[MACE-MPA-0 (machine-learned potential)] Bi2RuAlO6 (space group R-3): E_f = -1.6 eV atom⁻¹